Simulation summary

We ran r²SCAN with HSE06 band edges on interstitial silicon in chalcopyrite magnesium silicon phosphide (remark: further charges may be stable) and found that its emission FWHM at 300 K for electron capture in charge state +2 is 0.43 eV.